First-principles data

Calculations on an O atom (neighbours Zn at 1.88 Å (which has 4 O), Zn at 1.92 Å (4 O), Zn at 1.98 Å (4 O), Zn at 2.14 Å (5 O); 3.51 Å from the defect) at an O vacancy (charge 0; the missing O was bonded to 1 In, 1 Ga and 2 Zn; nearest metals Zn at 1.7 Å, Zn at 1.7 Å, Ga at 1.7 Å, In at 2.4 Å and In at 3.4 Å) in amorphous InGaZnO4 generated with a cooling rate of 270 K/ps with LAK on r²SCAN geometries (remark: such values missed their lab check; a learned potential made the glass; includes a lasting rearrangement of the glass; the sign means little, as η is near 1) yield a quadrupole coupling C_Q of ¹⁷O of 3.20 MHz and a field-gradient asymmetry η of 0.94.